| formula | symmetry | theory | E$_f$ [eV/atom] | measured |
|---|---|---|---|---|
| cadmium telluride | P4$_2$/mnm | r²SCAN+rVV10 | -0.46 | CdTe (F-43m): formation enthalpy = -24.3 kcal/mol (298 K) |
| TeSeO$_4$ | Pnma | DFT-HSE06 | -0.80 | - |